## PdNiSb in #216, (110) surface plane, 10.4 Å film
PBEsol results
γ<sub>surf</sub>: 1.26 J m⁻²